Calculated properties

Formula & Space group & Theory & Excess enthalpy over a mechanical mixture of Cm In$_{3}$Ga$_{2}$Al$_{3}$P$_{8}$ and Cm In$_{3}$Ga$_{2}$Al$_{3}$N$_{8}$ [meV per atom] \\
\hline
Al$_{3}$Ga$_{2}$In$_{3}$P$_{7}$N & Cm & vdW-DF & 85.49 \\
In3Ga2Al3P3N5 & Cm & PBEsol & 207.2 \\